Computed values

molybdenum oxydibromide (No. 12); r²SCAN+U+rVV10; ρ: 4.94 g cm⁻³; energy above the lowest-energy combination of other phases: 46 meV per atom
NaCaY2Mn2Zr2O12(111) (No. 9); r2SCAN (remark: may be polar); surface formation energy: 1.3 J/m²